Simulation summary

1. Pb2NiN2 [I4/mmm, tetragonal]: rev-vdW-DF2 unit-cell parameter a 3.844 Å, lattice parameter c 11.79 Å, ρ 9.551 g cm⁻³, average nearest-neighbour interatomic distance 2.022 Å, shortest center-to-vertex distance in the Ni coordination polyhedron 1.750 Å, distance from Ni to its farthest first-shell neighbor 1.750 Å
2. NaAgO [Pnma, orthorhombic], at a pressure of 8 GPa: DFT-r2SCAN unit-cell parameter a 6.560 Å, b-axis length 3.053 Å, lattice parameter c 7.656 Å, ρ 6.361 g cm⁻³, average nearest-neighbour interatomic distance 2.222 Å, mean bond length between the O site and its 9 nearest neighbours 2.468 Å
3. MnCoNi2 [Pmmm, orthorhombic]: DFT-PBEsol unit-cell parameter a 2.461 Å, b-axis length 3.505 Å, lattice parameter c 4.939 Å, ρ 9.013 g cm⁻³, average nearest-neighbour interatomic distance 2.438 Å, shortest center-to-vertex distance in the Co coordination polyhedron 2.459 Å
4. Sr2HfTiO6 [P4/mmm, tetragonal], uniaxial [001] strain of +1.2%: DFT-PBEsol unit-cell parameter a 5.627 Å, lattice parameter c 4.067 Å, ρ 6.416 g cm⁻³, average nearest-neighbour interatomic distance 2.141 Å, shortest center-to-vertex distance in the O coordination polyhedron 1.936 Å, distance from O to its farthest first-shell neighbor 2.043 Å